DFT results

planar-constrained hexagonal h-GaN with 12.5% of the cations replaced by Li and 25% by Hf, stress-free, one quasi-random Ga30Hf12Li6N48 cell / HSE06 on r2SCAN+rVV10 geometries (remark: not checked against measurements) / highest filled level relative to the wurtzite phase's (aligned at the anions): 0.22 eV / lowest empty level relative to the wurtzite phase's (aligned at the anions): 0.01 eV